Simulation summary

* α-aluminum(III) oxide, W at an interstitial site, charge +1, spin 1/2, about Ci symmetry, nucleus: Al with 6 O at 1.83 to 1.98 Å, 3.68 Å from the atom with the most spin, mean of 2 alike: DD-PBE0 on HSE06 geometries (remark: the isotropic part lacks core polarization) isotropic hyperfine parameter a for ²⁷Al 9.83 MHz, ²⁷Al dipolar hyperfine coupling b (A∥ = a_iso + 2b) 0.84 MHz